Calculations on an O atom (bonded to 1 In and 2 Ga; 3.27 Å from the defect) at interstitial H (charge -1; as H on metal; nearest metals Ga at 1.6 Å, In at 1.9 Å, Ga at 2.7 Å, Zn at 3.1 Å and Ga at 3.2 Å) in In-Ga-Zn oxide (amorphous, 2:2:1 metal atomic ratio) with HSE06 on r²SCAN geometries (remark: such values missed their lab check; a learned potential made the glass; usually not the lowest form at this charge; the sign means little, as η is near 1) yield a C_Q (e²qQ/h) of ¹⁷O of 4.77 MHz.
With LAK on r²SCAN geometries, we obtain for an O atom (bonded to 3 In and 1 Ga at 1.99 to 2.46 Å) in amorphous In-Ga-Zn oxide (In:Ga:Zn = 10:1:1) (defect-free, quenched sample 3) (remark: such values missed their lab check; a learned potential made the glass) a C_Q (e²qQ/h) of ¹⁷O of 1.10 MHz.
With r²SCAN, we obtain for an O atom (bonded to 2 Ga and 1 Zn; to 3 Ga without the defect; 2.83 Å from the defect) at an O vacancy holding one H (charge +1; as H on metal; the missing O was bonded to 2 Ga and 2 Zn; nearest metals Ga at 1.7 Å, Zn at 2.5 Å, Zn at 2.7 Å, Zn at 3.4 Å and Ga at 3.6 Å) in amorphous Ga-Zn oxide (Ga:Zn = 1:2) (remark: such values missed their lab check; a learned potential made the glass; includes a lasting rearrangement of the glass) a C_Q (e²qQ/h) of ¹⁷O of 5.11 MHz and a quadrupolar asymmetry of 0.68.
Calculations on an O atom (bonded to 3 Ga and 1 Zn; to 2 Ga and 1 Zn without the defect; 2.98 Å from the defect) at interstitial H (charge -1; as a hydroxyl; nearest metals Ga at 2.3 Å, Zn at 2.4 Å, Ga at 2.5 Å, Ga at 2.6 Å and Ga at 2.7 Å) in amorphous Ga-Zn-O with Ga:Zn = 5:1 with LAK on r²SCAN geometries (remark: such values missed their lab check; a learned potential made the glass; metals trap two of the electrons, and in HSE06 such forms are almost never as stable as charge +1; includes a lasting rearrangement of the glass; the sign means little, as η is near 1) yield a C_Q (e²qQ/h) of ¹⁷O of -1.47 MHz.
Calculations on an O atom (bonded to 3 In at 2.02 to 2.11 Å) in InGaZnO4 (amorphous, quench rate = 270 K/ps) (no defects, quench #6) with r²SCAN with semicore states (remark: such values missed their lab check; a learned potential made the glass) yield a C_Q (e²qQ/h) of ¹⁷O of 4.61 MHz.
With LAK on r²SCAN geometries, we obtain for an O atom (bonded to 2 In and 1 Ga; 3.16 Å from the defect) at an O vacancy (charge 0; the missing O was bonded to 3 In and 1 Zn; nearest metals Zn at 1.6 Å, In at 1.9 Å, In at 2.5 Å, In at 2.9 Å and In at 3.1 Å) in amorphous In-Ga-Zn oxide (In:Ga:Zn = 3:1:2) (remark: such values missed their lab check; a learned potential made the glass; it may ionize in a larger cell) a C_Q (e²qQ/h) of ¹⁷O of 3.88 MHz.
Calculations on an O atom (bonded to 2 Ga and 2 Zn; 3.59 Å from the defect) at an O vacancy (charge +2; the missing O was bonded to 1 In and 3 Ga; nearest metals Ga at 2.2 Å, In at 2.3 Å, Ga at 2.5 Å, Ga at 2.6 Å and Ga at 3.0 Å) in amorphous In-Ga-Zn oxide (In:Ga:Zn = 1:3:2) with LAK on r²SCAN geometries (remark: such values missed their lab check; a learned potential made the glass) yield a C_Q (e²qQ/h) of ¹⁷O of 3.59 MHz.
With LAK on r²SCAN geometries, we obtain for an O atom (bonded to 1 In and 2 Zn; to 1 In and 3 Zn without the defect; 2.52 Å from the defect) at an O vacancy holding one H (charge +1; as H on metal; the missing O was bonded to 2 In and 2 Zn; nearest metals In at 1.9 Å, Zn at 2.5 Å, In at 2.6 Å, Zn at 3.0 Å and Zn at 3.4 Å) in amorphous In-Ga-Zn oxide (In:Ga:Zn = 1:1:2) (remark: such values missed their lab check; a learned potential made the glass) a C_Q (e²qQ/h) of ¹⁷O of 3.57 MHz.
With r²SCAN, we obtain for an O atom (bonded to 3 In; 2.58 Å from the defect) at an O vacancy holding one H (charge -1; as H on metal; the missing O was bonded to 3 In; nearest metals In at 1.5 Å, In at 2.1 Å, In at 2.4 Å, Zn at 2.4 Å and In at 3.6 Å) in amorphous In-Zn-O with In:Zn = 2:1 (remark: such values missed their lab check; a learned potential made the glass; it may ionize in a larger cell; metals trap two of the electrons, and in HSE06 such forms are almost never as stable as charge +1; includes a lasting rearrangement of the glass) a C_Q (e²qQ/h) of ¹⁷O of 4.63 MHz and a quadrupolar asymmetry of 0.20.
With LAK on r²SCAN geometries, we obtain for an O atom (bonded to 3 Ga at 1.86 to 1.92 Å) (the lower in coupling of 2 such) in Ga2O3 (amorphous) (no defects, quench #3) (remark: such values missed their lab check; a learned potential made the glass) a C_Q (e²qQ/h) of ¹⁷O of 3.09 MHz.
With LAK on r²SCAN geometries, we obtain for an O atom (bonded to 4 In at 2.17 to 2.32 Å) in In-Ga-Zn oxide (amorphous, 2:1:1 metal atomic ratio) (no defects, quench #3) (remark: such values missed their lab check; a learned potential made the glass) a C_Q (e²qQ/h) of ¹⁷O of -2.75 MHz.
With LAK on r²SCAN geometries, we obtain for an O atom (bonded to 1 Ga and 2 Zn; 3.43 Å from the defect) at an O vacancy (charge 0; the missing O was bonded to 1 Ga and 3 Zn; nearest metals Zn at 1.5 Å, Zn at 1.6 Å, Zn at 1.6 Å, Ga at 2.7 Å and In at 3.5 Å) in In-Ga-Zn oxide (amorphous, 1:2:1 metal atomic ratio) (remark: such values missed their lab check; a learned potential made the glass) a C_Q (e²qQ/h) of ¹⁷O of 3.20 MHz.
With HSE06 on r²SCAN geometries, we obtain for an O atom (bonded to 2 In and 1 Ga; 2.54 Å from the defect) at an O vacancy (charge +2; the missing O was bonded to 3 In; nearest metals In at 2.1 Å, In at 2.4 Å, In at 2.5 Å, Ga at 3.1 Å and Zn at 3.5 Å) in In-Ga-Zn oxide (amorphous, 5:1:3 metal atomic ratio) (remark: such values missed their lab check; a learned potential made the glass) a C_Q (e²qQ/h) of ¹⁷O of 3.50 MHz.
Calculations on an O atom (bonded to 2 In and 1 Ga; 3.92 Å from the defect) at an O vacancy (charge +2; the missing O was bonded to 3 In; nearest metals In at 2.3 Å, In at 2.4 Å, In at 2.5 Å, In at 2.8 Å and Ga at 3.7 Å) in amorphous In-Ga-O with In:Ga = 3:1 with HSE06 on r²SCAN geometries (remark: such values missed their lab check; a learned potential made the glass) yield a C_Q (e²qQ/h) of ¹⁷O of -4.30 MHz.
With r²SCAN, we obtain for an O atom (bonded to 3 In and 1 Ga; 3.20 Å from the defect) at interstitial H (charge -1; as a hydroxyl; nearest metals Ga at 2.3 Å, In at 2.5 Å, In at 2.7 Å, In at 2.7 Å and In at 2.9 Å) in amorphous In-Ga-O with In:Ga = 1:1 (remark: such values missed their lab check; a learned potential made the glass; metals trap two of the electrons, and in HSE06 such forms are almost never as stable as charge +1) a C_Q (e²qQ/h) of ¹⁷O of 3.86 MHz and a quadrupolar asymmetry of 0.38.
With HSE06 on r²SCAN geometries, we obtain for an O atom (of a hydroxyl; neighbours Zn at 1.97 Å (which has 5 O), Zn at 2.03 Å (5 O), Zn at 2.10 Å (5 O); H at 0.969 Å; 0.97 Å from the defect) at interstitial H (charge +1; as a hydroxyl; nearest metals Zn at 2.4 Å, Zn at 2.5 Å, Zn at 2.6 Å, Zn at 2.6 Å and Zn at 2.7 Å) in amorphous In-Zn-O with In:Zn = 1:5 (remark: such values missed their lab check; a learned potential made the glass; includes a lasting rearrangement of the glass) a C_Q (e²qQ/h) of ¹⁷O of -6.73 MHz and a quadrupolar asymmetry of 0.09.